{"formula": "HfF4(100)", "case": "reaction Hf(dmae)* + F* + Hdmae(g) → Hf(dmae)2* + HF(g) (dmae = 2-dimethylaminoethoxide) at a top Hf atom (originally bonded to 6 F), 1.52 nm² cell", "xc": "rev-vdW-DF2//r2SCAN+rVV10", "remark": "not checked against measurements; a state may be metastable", "reaction energy for uptake of the ligand [eV]": 0.19}
{"formula": "amorphous HfOF2", "case": "reaction Hf(HCOO)3* + F* + HCOOH(g) → Hf(HCOO)4* + HF(g) at a top Hf atom (originally bonded to 6 F), 1.39 nm² cell", "xc": "RPBE//r2SCAN+rVV10", "remark": "not checked against measurements; one site of one small amorphous model", "reaction energy for uptake of the ligand [eV]": 0.80}
{"formula": "fluorinated m-HfO2(-111) with 18.3 F/nm²", "case": "reaction Hf* + F* + Sn(acac)2(g) → Hf(acac)* + SnF(acac)(g) at a top Hf atom (originally bonded to 6 F; already out on the surface, 6.3 Å from its lattice site), reconstructed surface, 1.31 nm² cell", "xc": "HSE06-D3(BJ)//r2SCAN+rVV10", "remark": "not checked against measurements; the surface has many rebuilt forms, and lower ones may exist; the surface is metastable, as it has a lower form", "reaction energy for uptake of the ligand [eV]": -1.30}
{"formula": "LiF (100) surface", "case": "reaction Li* + F* + iPrOH(g) → Li(OiPr)* + HF(g) at a top Li atom (originally bonded to 5 F), in-plane supercell area: 1.18 nm2", "xc": "r2SCAN+rVV10", "remark": "not checked against measurements", "reaction energy for uptake of the ligand [eV]": 1.01}
{"formula": "ZnF2 (110) surface", "case": "reaction Zn(OiPr)* + F* + iPrOH(g) → Zn(OiPr)2* + HF(g) at a top Zn atom (originally bonded to 5 F), in-plane supercell area: 1.65 nm2", "xc": "ωB97M-V//r2SCAN+rVV10", "remark": "not checked against measurements; a state may be metastable", "reaction energy for uptake of the ligand [eV]": 0.48}
{"formula": "BaF2 (111) surface", "case": "reaction BaCl* + F* + SiCl4(g) → BaCl2* + SiFCl3(g) at a top Ba atom (originally bonded to 7 F), in-plane supercell area: 1.48 nm2", "xc": "RPBE//r2SCAN+rVV10", "remark": "not checked against measurements", "reaction energy for uptake of the ligand [eV]": -0.50}
{"formula": "α-AlF3(01-12) at its sixfold-coordinated site", "case": "reaction Al(dmae)2* + F* + Hdmae(g) → Al(dmae)3* + HF(g) (dmae = 2-dimethylaminoethoxide) at a top Al atom (originally bonded to 6 F), in-plane supercell area: 1.92 nm2", "xc": "rev-vdW-DF2//r2SCAN+rVV10", "remark": "not checked against measurements; a state may be metastable; crowded by its periodic images", "reaction energy for uptake of the ligand [eV]": 0.25}
{"formula": "NiCl2(10-14) with one added NiCl2 unit", "case": "reaction Ni* + Cl* + H2(g) → NiH* + HCl(g) at the added Ni atom (originally bonded to 4 Cl), in-plane supercell area: 1.44 nm2", "xc": "rev-vdW-DF2//r2SCAN+rVV10", "remark": "not checked against measurements; another spin state is close in energy", "reaction energy for uptake of the ligand [eV]": 0.34}
{"formula": "(0001) surface of GaN with an Cl : top-Ga ratio of 3 : 4", "case": "reaction Ga(dmae)* + Cl* + Hdmae(g) → Ga(dmae)2* + HCl(g) (dmae = 2-dimethylaminoethoxide) at a top Ga atom (originally bonded to 3 N and 2 Cl), in-plane supercell area: 1.05 nm2", "xc": "RPBE//r2SCAN+rVV10", "remark": "not checked against measurements; a state may be metastable; crowded by its periodic images; the polar slab has an unscreened field", "reaction energy for uptake of the ligand [eV]": 1.11}
{"formula": "Ni(111) slab with an adatom", "case": "reaction NiCl2* + CO(g) → NiCl2(CO)* at the added Ni atom (originally bonded to 3 Ni), in-plane supercell area: 1.30 nm2", "xc": "RPBE//r2SCAN+rVV10", "remark": "not checked against measurements; a state may be metastable", "reaction energy for uptake of the ligand [eV]": -0.83}
{"formula": "LaF3 (0001) surface", "case": "reaction La(NH2)2* + F* + NH3(g) → La(NH2)3* + HF(g) at a top La atom (originally bonded to 9 F), in-plane supercell area: 1.33 nm2", "xc": "HSE06-D3(BJ)//r2SCAN+rVV10", "remark": "not checked against measurements; a state may be metastable", "reaction energy for uptake of the ligand [eV]": 1.70}
{"formula": "β-Ga2O3 (010), clean surface", "case": "reaction Ga* + Htfac(g) → Ga(tfac)* + H* (on O) (tfac = trifluoroacetylacetonate) at a top Ga atom (originally bonded to 3 O), in-plane supercell area: 1.37 nm2", "xc": "RPBE//r2SCAN+rVV10", "remark": "not checked against measurements; a state may be metastable; the surface is metastable, as it has a lower form", "reaction energy for uptake of the ligand [eV]": -1.94}
{"formula": "clean MgO(100)", "case": "reaction MgCl2* + THF(g) → MgCl2(THF)* at a top Mg atom (originally bonded to 5 O), in-plane supercell area: 1.41 nm2", "xc": "HSE06-D3(BJ)//r2SCAN+rVV10", "remark": "not checked against measurements; a state may be metastable", "reaction energy for uptake of the ligand [eV]": -1.20}
{"formula": "SnF4 (001) surface", "case": "reaction Sn* + F* + SiBr4(g) → SnBr* + SiFBr3(g) at a top Sn atom (originally bonded to 6 F), in-plane supercell area: 1.65 nm2", "xc": "r2SCAN+rVV10", "remark": "not checked against measurements", "reaction energy for uptake of the ligand [eV]": -1.03}
{"formula": "CoCl2(10-14) with one added CoCl2 unit", "case": "reaction Co(C2H5)* + Cl* + C2H6(g) → Co(C2H5)2* + HCl(g) at the added Co atom (originally bonded to 4 Cl), in-plane supercell area: 1.49 nm2", "xc": "r2SCAN+rVV10", "remark": "not checked against measurements; another spin state is close in energy", "reaction energy for uptake of the ligand [eV]": 1.60}
{"formula": "clean CoO(100)", "case": "reaction CoCl2(py)* + pyridine(g) → CoCl2(py)2* (py = pyridine) at a top Co atom (originally bonded to 5 O), in-plane supercell area: 1.42 nm2", "xc": "r2SCAN+rVV10", "remark": "not checked against measurements; a state may be metastable", "reaction energy for uptake of the ligand [eV]": -0.61}
{"formula": "MnCl2 (10-14) surface", "case": "reaction Mn(N2H4)* + N2H4(g) → Mn(N2H4)2* at a top Mn atom (originally bonded to 5 Cl), in-plane supercell area: 1.58 nm2", "xc": "ωB97M-V//r2SCAN+rVV10", "remark": "not checked against measurements", "reaction energy for uptake of the ligand [eV]": -1.51}
{"formula": "adsorbate-free Y2O3(111) (bixbyite)", "case": "reaction YCl3* + TMEDA(g) → YCl3(TMEDA)* (TMEDA = tetramethylethylenediamine) at a top Y atom (originally bonded to 5 O), in-plane supercell area: 1.94 nm2", "xc": "ωB97M-V//r2SCAN+rVV10", "remark": "not checked against measurements; a state may be metastable", "reaction energy for uptake of the ligand [eV]": -1.04}
{"formula": "LaCl3 (10-10) surface", "case": "reaction La* + SMe2(g) → La(SMe2)* at a top La atom (originally bonded to 8 Cl), in-plane supercell area: 1.96 nm2", "xc": "RPBE//r2SCAN+rVV10", "remark": "not checked against measurements", "reaction energy for uptake of the ligand [eV]": -0.24}
{"formula": "m-HfO2(-111) chlorinated to 9.2 Cl per nm²", "case": "reaction Hf* + CNCH3(g) → Hf(CNCH3)* at a top Hf atom (originally bonded to 4 O and 3 Cl), in-plane supercell area: 1.31 nm2", "xc": "rev-vdW-DF2//r2SCAN+rVV10", "remark": "not checked against measurements; includes the strain of a crowded layer; may include a rearrangement of the surface", "reaction energy for uptake of the ligand [eV]": -1.71}
{"formula": "bare rutile TiO2(110)", "case": "reaction Ti(OiPr)2* + iPrOH(g) → Ti(OiPr)3* + H* (on O) at a top Ti atom (originally bonded to 5 O), 1.15 nm² cell", "xc": "HSE06-D3(BJ)//r2SCAN+rVV10", "remark": "not checked against measurements; a state may be metastable; sensitive to the slab's thickness", "reaction energy for uptake of the ligand [eV]": -1.33}
{"formula": "fluorinated (111)-oriented slab of bixbyite In2O3 with 3.4 × 10¹⁴ fluorine atoms per cm²", "case": "reaction In(OCH3)* + F* + CH3OH(g) → In(OCH3)2* + HF(g) at a top In atom (originally bonded to 3 O and 3 F), in-plane supercell area: 1.78 nm2", "xc": "HSE06-D3(BJ)//r2SCAN+rVV10", "remark": "not checked against measurements", "reaction energy for uptake of the ligand [eV]": 0.08}
{"formula": "ScF3(100) at its fivefold site", "case": "reaction Sc* + DME(g) → Sc(DME)* (DME = 1,2-dimethoxyethane) at a top Sc atom (originally bonded to 5 F), in-plane supercell area: 1.62 nm2", "xc": "HSE06-D3(BJ)//r2SCAN+rVV10", "remark": "not checked against measurements; includes a rearrangement of the surface", "reaction energy for uptake of the ligand [eV]": -1.88}
{"formula": "CoF2 (110) surface", "case": "reaction Co* + F* + CH4(g) → Co(CH3)* + HF(g) at a top Co atom (originally bonded to 5 F), in-plane supercell area: 1.25 nm2", "xc": "HSE06-D3(BJ)//r2SCAN+rVV10", "remark": "not checked against measurements", "reaction energy for uptake of the ligand [eV]": 2.26}
{"formula": "GaF3(01-12) at its fivefold site", "case": "reaction Ga* + pyridine(g) → Ga(py)* (py = pyridine) at a top Ga atom (originally bonded to 5 F), 2.01 nm² cell", "xc": "HSE06-D3(BJ)//r2SCAN+rVV10", "remark": "not checked against measurements", "reaction energy for uptake of the ligand [eV]": -2.13}
{"formula": "FeCl2 (10-14) surface", "case": "reaction Fe(CO)* + CO(g) → Fe(CO)2* at a top Fe atom (originally bonded to 5 Cl), in-plane supercell area: 1.50 nm2", "xc": "RPBE//r2SCAN+rVV10", "remark": "not checked against measurements; another spin state is close in energy; its electronic state is in doubt", "reaction energy for uptake of the ligand [eV]": -0.20}
{"formula": "α-PdCl2(110) slab", "case": "reaction Pd(NMe3)* + NMe3(g) → Pd(NMe3)2* at a top Pd atom (originally bonded to 4 Cl), in-plane supercell area: 1.55 nm2", "xc": "r2SCAN+rVV10", "remark": "not checked against measurements; a state may be metastable", "reaction energy for uptake of the ligand [eV]": -0.54}
{"formula": "CrF3(01-12) at its fivefold site", "case": "reaction Cr* + F* + HCl(g) → CrCl* + HF(g) at a top Cr atom (originally bonded to 5 F), in-plane supercell area: 1.27 nm2", "xc": "HSE06-D3(BJ)//r2SCAN+rVV10", "remark": "not checked against measurements; a state may be metastable", "reaction energy for uptake of the ligand [eV]": -0.17}
{"formula": "CuCl (110) surface", "case": "reaction Cu* + PEt3(g) → Cu(PEt3)* at a top Cu atom (originally bonded to 3 Cl), in-plane supercell area: 1.60 nm2", "xc": "HSE06-D3(BJ)//r2SCAN+rVV10", "remark": "not checked against measurements; the whole slab distorted, so it may not be the real surface", "reaction energy for uptake of the ligand [eV]": -1.79}
{"formula": "HfF4 in amorphous form", "case": "reaction Hf(Me2amd)2* + F* + H(Me2amd)(g) → Hf(Me2amd)3* + HF(g) (Me2amd = N,N'-dimethylacetamidinate) at a top Hf atom (originally bonded to 6 F), in-plane supercell area: 1.39 nm2", "xc": "rev-vdW-DF2//r2SCAN+rVV10", "remark": "not checked against measurements; a state may be metastable; one site of one small amorphous model", "reaction energy for uptake of the ligand [eV]": 0.78}
{"formula": "amorphous SiO2 presenting 1.4 free OH per nm²", "case": "reaction Si(tfac)3* + Htfac(g) → Si(tfac)4* + H* (on O) (tfac = trifluoroacetylacetonate) at a top Si atom (originally bonded to 4 O), in-plane supercell area: 1.45 nm2", "xc": "rev-vdW-DF2//r2SCAN+rVV10", "remark": "not checked against measurements; a state may be metastable; another Si also takes a fifth neighbour, which the equation doesn't show; crowded by its periodic images; one patch of a glass that a learned potential made; the site is in a strained three-membered ring; the surface is metastable, as it has a lower form", "reaction energy for uptake of the ligand [eV]": -0.55}
{"formula": "β-ZrF4(100) with one added ZrF4 unit", "case": "reaction Zr(NMe3)* + NMe3(g) → Zr(NMe3)2* at the added Zr atom (originally bonded to 6 F), in-plane supercell area: 1.54 nm2", "xc": "ωB97M-V//r2SCAN+rVV10", "remark": "not checked against measurements", "reaction energy for uptake of the ligand [eV]": -1.19}